According to VASP (HSE06 single points, Freysoldt), a fourfold-coordinated vacancy adjacent to two Y dopants in polar HfO₂ at Δμ(O) = −2 eV (remark: Fermi level 2 eV below the conduction edge) has a defect formation energy (DFE) of 2.30 eV.